Calculated properties

According to r2SCAN, a Gd₈Si₄O₁₉(1 0 0) slab (P2₁, no. 4) has a surface energy γ of 0.85 J/m².
At the r2SCAN level, a Ta₂Ga₂C(0001) slab (P-3m1, no. 164) shows a surface energy γ of 1.08 J/m².
At the r2SCAN level, a Cr₃Nb₉S₁₆(0 0 1) slab (C2/m, no. 12) shows a surface energy γ of 0.76 J/m².
According to r2SCAN, the (1 0 1) surface plane of Lu₁₂Zr₁₀O₃₄(BO₄)(PO₄) (Cm, no. 8) (remark: perhaps lowered by a distortion) has a surface energy γ of 1.21 J/m².